DFT results

* amorphous indium-zinc oxide (2:1 In:Zn), In atom (neighbours O at 2.12, 2.16, 2.16 and 2.20 Å; H at 1.82 Å; nearest metal In at 3.24 Å; 1.82 Å from the defect) at an O vacancy holding two H (charge 0; as two H on metals; the missing O was bonded to 4 In; nearest metals In at 1.7 Å, In at 2.4 Å, In at 2.4 Å, In at 2.8 Å and Zn at 3.7 Å): HSE06 ΔSCF on r²SCAN geometries (remark: not checked against measurements; a learned potential made the glass; includes a lasting rearrangement of the glass) core-electron binding energy shift ΔCEBE of In 3d from the In mean in the defect-free film 0.09 eV